First-principles data

rev-vdW-DF2 gives the reaction Ru(Me-amd)2* + H* → Ru(Me-amd)* + HMe-amd* on Ru(0001) (HMe-amd: N,N'-dimethylacetamidine, Me-amd: N,N'-dimethylacetamidinate) (remark: this method puts whole depositions too far uphill) a ΔE_rxn (species adsorbed separately) of 0.49 eV.

optB88-vdW//rev-vdW-DF2 gives the conversion of MoO(N(CH3)2) adsorbed on Mo(110) into surface-bound Mo(N(CH3)2) and one oxygen adatom (remark: this method puts whole depositions too far uphill) a ΔE_rxn (species adsorbed separately) of 0.03 eV.